NO adsorbed on α-cristobalite SiO₂(101) with 2.4 –OSi(CH3)3 and 2.4 –OH per nm², intact molecule, surface coverage 0.61 nm^-2 | r²SCAN+rVV10 (remark: one of several forms of this termination; at best metastable, as a reacted form is lower in r2SCAN+rVV10) | net Bader charge on the adsorbate 0.00 e | vacuum level shift on adsorption 0.00 eV | magnitude of the adsorbate's Hirshfeld spin moment 0.96 μB